r²SCAN gives Sr5B3O9F [Cm] (on the lattice of Ca5B3O9F) a m_e* of 0.60 m_0.
PBEsol+D3(BJ) gives LiAgAl2Sn2Se8 [Imm2] (+0.5% uniaxial strain along [001]) a calculated minimum vertical band gap of 0.216 eV.
r²SCAN gives BaCaMnO4 [I4mm] (+1.5% uniaxial strain along [001]) a magnetic moment per atom of 0.00 Bohr magnetons per atom.
r²SCAN gives ordered Nb2MoSi1.5Ge0.5 [Immm] a calculated band gap of 0.00 eV.
PET-OMat-S (machine-learned potential) predicts that BaCa3Ge4O12 [Pm] (-1.2% biaxial strain in the (100) plane) (remark: doubtful) has an elastic strain energy of 3.456 meV atom⁻¹ and a ⟨σ_∥⟩ (tension positive) of -4.187 GPa.
HSE gives BaZrN2 [P4/nmm] (+3% uniaxial strain along [001], other dimensions held) a m_e* of 0.34 m_0.
GLLB-SC predicts that PbZn3SSe3 [Pmm2] has a calculated band gap of 1.35 eV.
r²SCAN predicts that PdFeOTe [Pmmn] (spins up-up-down-down) has a magnetic moment per atom of 0.00 Bohr magnetons per atom.
HSE gives RbKLiAs [P21/m] a calculated band gap of 1.29 eV.
GGA-PBEsol predicts that Ti5Cu6Al [Immm] has a polycrystalline longitudinal sound velocity of 5.601 km/s, a speed of sound (shear waves, polycrystal) of 2.657 km/s and an elastic-constant Debye temperature T_D of 371.4 K.
r²SCAN+rVV10 gives Cu4Co3IrTe8 [R-3m] an enthalpy of formation of 0.07 eV/atom.
TM predicts that ordered Cs0.5Rb0.5NaCdO2 [C2] (+1.2% biaxial strain in the (001) plane) has a calculated band gap of 1.29 eV.
HSE12 predicts that CaLaPd2Si4 [Amm2] has a calculated band gap of 0.00 eV.
r²SCAN predicts that PtPdSb4 [Imma] has a density of states within about 0.4 eV of the Fermi energy of 0.316 states/eV per atom and a configurational energy (P4/mmm ordering taken as zero) of 0.939 meV atom⁻¹.
GGA-PBEsol predicts that Cs2WBr6 [Fm-3m] has a Poisson's ratio (Hill) of 0.273, a polycrystalline longitudinal sound velocity of 2.016 km/s, a speed of sound (shear waves, polycrystal) of 1.127 km/s and an elastic-constant Debye temperature T_D of 116.8 K.
HSE predicts that CdSiCl6 [R-3] has a crystallographic density D_x of 3.235 g/cm³, a mean NN distance of 2.272 Å, an a of 6.148 Å, a length of lattice vector c of 16.61 Å and an average distance from the Si site to its 6 nearest neighbors of 2.214 Å.
PET-OMAD-S (machine-learned potential) gives YZn2Ga [Cmcm] a lowest q = 0 optical phonon frequency ν_opt (minus sign if imaginary) of 79.69 1/cm.
HSE gives NbRu5PtAl5 [I-4m2] an enthalpy of formation of -1.00 eV/atom.
GGA-PBEsol predicts that HfRh4In2Si [P4/mmm] (remark: without LO-TO splitting) has a highest Γ-point phonon frequency of 247 1/cm.
r²SCAN predicts that Ba4Pb3O10 [I4/mmm] has a density of states within about 0.4 eV of the Fermi energy of 0.327 states/eV per atom.
GGA-PBEsol gives Pt2Al [Pnma] (+1.5% biaxial strain in the (100) plane, other dimensions held) a density of states within about 0.4 eV of the Fermi energy of 0.381 states/eV per atom, an elastic strain energy of 10.07 meV atom⁻¹ and a ⟨σ_∥⟩ (tension positive) of 7.221 GPa.
vdW-DF3-opt1 predicts that C34H54Se2 [P-1] (remark: doubtful: it includes the strain energy of another functional's geometry) has an enthalpy of formation of -0.13 eV/atom.
mBEEF gives Mg4MnSTe4 [I-4] (remark: doubtful: it includes the strain energy of another functional's geometry) an enthalpy of formation of -1.04 eV/atom.
HSE gives LaIrAg [Imma] (on the lattice of LaIrCu) a calculated band gap of 0.00 eV.